Within r²SCAN+rVV10, bulk hexagonal (P-3m1) La2O3 (remark: not checked against measurements) is found to have a volume per cation of 40.60 Å³.